DFT results

Pd2PtGe in P4/mmm, #123 | HSE06 | calculated band-gap energy 0.0 eV
MnIr3Al2 in P4/mmm, #123 | r2SCAN | reflectance at 450 nm 47 % | reflectance at 550 nm 49 % | reflectance at 633 nm 49 % | reflectance at 650 nm 50 %
SrAu6InSb2 in Cmcm, #63 | r2SCAN | enthalpy of formation -0.3 eV per atom
Mg3Zn in Cmcm, #63 | r2SCAN | incompressibility 47 GPa
YPt3Ga4 in P4/mmm | r2SCAN | bare conduction-electron plasma energy E_p 6.06 eV | lowest bare plasma energy over all polarisations 5.17 eV | lowest bulk plasmon energy 15.00 eV | plasmonic quality factor −ε_1/ε_2 at 633 nm 1.2 | total solar absorptance of an opaque surface 30 % | T_vis of a 10 nm film 41 %
TiNiIrGa in F-43m, #216 | HSE06 | maximum absolute local magnetic moment on Ni (atomic-sphere integration) 1.06 Bohr magnetons | maximum absolute local magnetic moment on Ti (atomic-sphere integration) 0.12 Bohr magnetons
Zr2PtAl in Amm2, #38 | r2SCAN | enthalpy of formation -0.8 eV per atom
BaCa2PdO5 in Immm, #71 | r2SCAN | per-atom electron population of the occupied Ba(5p) states 5.9 | occupied Ba 5p band center relative to the Fermi level -11.23 eV | per-atom electron population of the occupied Pd(4d) states 7.8 | occupied Pd 4d band center relative to the Fermi level -3.99 eV | per-atom electron population of the occupied O(2p) states 5.2 | occupied O 2p band center relative to the Fermi level -2.14 eV
LiRu2B2 in P4/mbm, #127 | r2SCAN | average QTAIM charge of Li 0.83 e | average QTAIM charge of Ru -0.16 e | average QTAIM charge of B -0.25 e
TiNbNi14 in P4/mmm, #123 | r2SCAN | Nb NQCC (absolute value) 4.90 MHz | highest ν_NQR(Nb) 0.816 MHz
Fe3Ir4 in I4/mmm, #139 | r2SCAN | density of states at the Fermi level 0.84 per eV per atom
Mg3(PO4)2·22H2O in P-1 | r²SCAN + SOC | r²SCAN energy gap with spin-orbit interaction 5.62 eV
V5Ga3 in I4/mcm | r2SCAN | per-atom electron population of the occupied V(3d) states 3.9 | occupied V 3d band center relative to the Fermi level -1.45 eV | per-atom electron population of the occupied Ga(4s) states 1.2 | occupied Ga 4s band center relative to the Fermi level -6.99 eV | per-atom electron population of the occupied Ga(4p) states 2.6 | occupied Ga 4p band center relative to the Fermi level -2.82 eV
ScNi4B in P6/mmm, #191 | r2SCAN | reflectance at 450 nm 60 % | reflectance at 550 nm 64 % | reflectance at 633 nm 65 % | reflectance at 650 nm 65 %
Ta2Rh3Zn in P-3m1, #164 | r2SCAN | enthalpy of formation -0.5 eV per atom
La6ON5 in C2/m, #12 | r2SCAN | elastic constant C44 71.3 GPa | elastic constant C55 71.0 GPa | elastic constant C66 69.9 GPa | elastic constant C15 -1.9 GPa | elastic constant C25 1.9 GPa | elastic constant C35 0.0 GPa
Pt2AuZn5 in I4/mmm | r2SCAN | resistivity–mean free path product along the worst axis 12.0 ×10⁻¹⁶ Ω m²
NaBi(CO3)2 in Pmc2_1, #26 | r2SCAN | energy above the convex hull 5 meV atom⁻¹ | cohesive energy 5.16 eV per atom | mass per unit volume 4.95 g/cm³ | energy of formation including the spin-orbit interaction -1.538 eV per atom
TaW4 in I4/m, #87 | r2SCAN | nearest-neighbour spacing d(W–W) 2.75 Å | minimum tantalum–tungsten bond distance d_min 2.78 Å
Rb2PbU3O12 in R-3m, #166 | r²SCAN shifted to the HSE06 gap | long-wavelength index of refraction 2.03 | high-frequency dielectric constant 4.12 | index of refraction at 589 nm 2.13 | birefringence in the long-wavelength limit 0.067 | Δn(589 nm) 0.081 | Abbe's number 13
Cs3Ho3NpS8 in R-3m | r²SCAN+rVV10 | electron mass m* in the basal (ab) plane 2.4 m0
Pu3Sb in Pm-3m, #221 | r²SCAN+rVV10 | magnetic moment at the Pu site 5.63 Bohr magnetons | magnetic moment at the Sb site -0.18 Bohr magnetons
Ca3AuAl3Si2 in P-62m, #189 | r2SCAN | resistivity–mean free path product along the worst axis 112 ×10⁻¹⁶ Ω m²
AgAl3(BO3)4 in R32 | r2SCAN | density of states at the Fermi level 0.11 per eV per atom